Calculated properties

amorphous InGaZnO4 with one O atom replaced by N, site: O, original coordination: 2 Ga (1.89, 1.89 Å) + 1 In (2.20 Å), Fermi level: CBM, reference states: ½N2 and ½O2 by DD-PBE0 (remark: a learned potential made the glass; not checked against measurements, and a related check on crystals missed; one site in one model) => defect formation energy, q = +1 5.60 eV, defect formation energy, q = -1 3.46 eV
single vacancy at the (100) surface of face-centered cubic copper, without surface reconstruction by GGA-PBEsol (remark: not checked against measurements) => energy of formation relative to the bulk 0.63 eV
cyclic CH(SiH)CHCHCHCH adsorbed on Si-terminated TaSi2(10-12) by r2SCAN+rVV10//rev-vdW-DF2 (remark: the same calculation in rev-vdW-DF2 missed its lab check) => formation energy taking SiH4(g), CH4(g) and H2(g) as reference states 5.07 eV
Mo(cyclo[CCHCHCHCHCH]) adsorbed on Si-terminated Mo3Si(110) by RPBE//rev-vdW-DF2 (remark: the same calculation in rev-vdW-DF2 missed its lab check) => formation energy, ΔE_form, using solid Mo, CH4 gas and H2 gas as references 7.54 eV
SiF2I on Ru/Si-terminated RuSi(110) (CsCl prototype) by optB88-vdW//rev-vdW-DF2 (remark: the same calculation in rev-vdW-DF2 missed its lab check) => formation energy (gas-phase reference states: HF, SiH4, HI, H2) -5.00 eV
O_i in a-Ga-Zn-O (Ga:Zn = 5:1), site hosting a peroxo group at defect charge 0, each O bound to two Ga (2.06, 2.07 Å for one and 1.93, 2.06 Å for the other), Fermi level at the bottom of the conduction band, with respect to 1/2 O2 by HISS (remark: a learned potential made the glass; not checked against measurements, and a related check on crystals missed; a single hole may be bound too weakly; one site in one model) => defect formation energy, q = -1 -0.67 eV
CHOH(ads) on Ru(0001) precovered with cyclopentadienyl (Cp) groups at 1.9 per nm², surface cell area 1.59 nm² by rev-vdW-DF2 (remark: this method missed its lab check on clean surfaces; an adsorbed state may be short-lived) => formation energy taking CH4(g), H2O(g) and H2(g) as reference states 1.20 eV
CCCC* on Si-terminated t-WSi2(112) by rev-vdW-DF2 (remark: this method missed its lab check) => formation energy w.r.t. CH4(g) + H2(g) 7.11 eV